Calculated properties

U3O8 (space group P-31m)
functional: r2SCAN
formation energy: -3.17 eV per atom
observed: U3O8 (α, orthorhombic, Amm2): formation enthalpy -853.5 kcal/mol

Mg1 Zn5 (space group #189)
functional: RPA@r2SCAN
formation energy: -0.01 eV per atom

Al3 Fe2 Mn1 (space group #123)
functional: SevenNet-l3i5 (machine-learned potential)
formation energy: -0.38 eV per atom

Ba1 In2 O6 Sn1 (space group #148)
functional: HLE17
remark: doubtful
hole mass (harmonic mean over directions): 3.088 m_e